Compound	Symmetry	Case	Method	Remark	Surface formation energy [J/m^2]
(101) CaNi4Si2 surface	I4/mcm, tetragonal	5.1-Å-thick slab	PBEsol	doubtful: the cells may differ in a second way, such as a distortion that only some of them made, so their differences needn't come from the stated change	1.6
(001) HfZrCu3 surface	Cmcm, orthorhombic	8.4-Å-thick slab	PET-MAD-S 1.6 (machine-learned potential)	-	2.0
(100) CoIn5 surface	I4/mcm, tetragonal	10.4-Å-thick slab	PBEsol	-	0.7
(010) Mg2RhNiSb2 surface	Ibam, orthorhombic	18.6-Å-thick slab	MACE-MPA-0 (machine-learned potential)	-	0.4
Ga2Al2NP3	P3m1	(11-20) surface, 5.5 Å film	PBEsol+D3	doubtful: it includes the strain energy of another functional's geometry	0.9
(100) Sr2PtZn surface	P21/m, monoclinic	17.3-Å-thick slab	HISS	doubtful: it includes the strain energy of another functional's geometry	0.5
(110) Sc3BiTe2 surface	I4/mmm, tetragonal	11.7-Å-thick slab	HSE06	doubtful: it includes the strain energy of another functional's geometry	0.3
(100) FePd2Cu surface	I4/mmm, tetragonal	9.7-Å-thick slab	EAM (force field)	-	1.7
(11-20) ScZn2 surface	P6/mmm, hexagonal	4.3-Å-thick slab	r2SCAN+rVV10	-	1.7
(010) MnFe6Al5 surface	Cmmm, orthorhombic	12.0-Å-thick slab	SevenNet-l3i5 (machine-learned potential)	-	1.5
(10-10) PtCu2 surface	P-3m1, trigonal	9.2-Å-thick slab	rVV10	doubtful: it includes the strain energy of another functional's geometry	1.8
(11-20) Ba2H3I surface	P-3m1, trigonal	6.7-Å-thick slab	WC	doubtful: it includes the strain energy of another functional's geometry	0.4
(10-10) CoNi2Zn surface	R-3m, rhombohedral	3.6-Å-thick slab	r2SCAN	-	2.0
(001) Pd3Ni2 surface	C2/c, monoclinic	8.6-Å-thick slab	SevenNet-l3i5 (machine-learned potential)	-	1.3
(11-20) ZrPdSn surface	P63/mmc, hexagonal	9.3-Å-thick slab	vdW-DF	doubtful: it includes the strain energy of another functional's geometry	1.2
(110) CaPtH4 surface	Immm, orthorhombic	12.0-Å-thick slab	r2SCAN+rVV10+SOC	-	0.5
KCaBrI2	P21/m	(100) surface, 17.5 Å film	PBEsol	-	0.2
(11-20) Ti2Co3Al2 surface	R3m, rhombohedral	5.5-Å-thick slab	PBEsol	doubtful: the cells may differ in a second way, such as a distortion that only some of them made, so their differences needn't come from the stated change	1.7
(001) SrNiGe2 surface	Cmcm, orthorhombic	8.3-Å-thick slab	SevenNet-l3i5 (machine-learned potential)	-	0.7
Mn3Fe4	C2/m	(110) surface, 7.6 Å film	HSE06	doubtful: it includes the strain energy of another functional's geometry	2.2
(001) rock-salt ThN surface	-	12.8-Å-thick slab	HSE06	doubtful: it includes the strain energy of another functional's geometry	1.3
(110) Pd4Cu5 surface	I4/mmm, tetragonal	11.3-Å-thick slab	MACE-MPA-0 (machine-learned potential)	-	1.4
(110) SrSbS2I surface	P21/m, monoclinic	12.6-Å-thick slab	PET-OMat-S (machine-learned potential)	doubtful: the cells may differ in a second way, such as a distortion that only some of them made, so their differences needn't come from the stated change	0.1
(11-20) CdCo2F6 surface	P-31m, trigonal	10.3-Å-thick slab	BLYP	doubtful: it includes the strain energy of another functional's geometry	0.5